Q: What does r2SCAN ΔSCF give for a Ti atom (bonded to 5 N at 2.00 to 2.12 Å and 1 O at 2.18 Å; bonded to the added O; 2.1 Å into the electrode from the electrode's outer plane) at O on N's site (4.2 Å into the electrode from the electrode's outer plane) in a stack of m-phase HfO2(010) film between TiN(001) contacts with 3.7 added oxygen atoms per square nanometer (remark: atoms' shifts narrowly missed their lab check; one small model of the interface)?
A: The XPS binding-energy shift of Ti 2p from the same atom's defect-free value is -0.02 eV.